First-principles data

## Rh2NiSn [No. 225], Co on the Rh site, 1 out of 16
PBEsol results
density of states within about 0.4 eV of the Fermi energy: 1.220 states/eV per atom
total spin magnetic moment of the cell: 8.032 Bohr magnetons
maximum local spin moment: 1.351 Bohr magnetons

## ordered Hf0.6Ti0.4N [No. 139]
PBEsol results
average volume per atom: 11 Å^3/atom

## BaPdRhGe2 [I-4m2], Ag substituting for Pd, 1 in 5
HSE06 results
substitution energy: 1.8 eV

## CsCuSe [Cmcm], (100) surface, 8.2 Å film
LDA results
IP: 3.0 eV

## ScInN2 [R3m], S substituting for N (site 2 of 8), 1 in 24
r2SCAN results
lattice parameter a: 3.270 Å
cell length c: 63.50 Å
average distance from the dopant site to its 6 nearest neighbors: 2.473 Å
relative change in mean atomic volume: 2.120 %

## full-Heusler TiRu2Si(110) surface, d_slab = 10.5 Å
PBEsol results
density of states within about 0.2 eV of the Fermi energy: 0.436 states/eV per atom

## Fe7Co2 [P-3m1], (0001) surface, 14.6 Å film
r2SCAN results
net spin moment: 2.5 μ_B/atom

## ScGeNbO6 [No. 102], Fe on the Ge site, 12.5% Fe doping
r2SCAN+rVV10 results
total spin magnetic moment of the cell: 4 Bohr magnetons
maximum local spin moment: 3.246 Bohr magnetons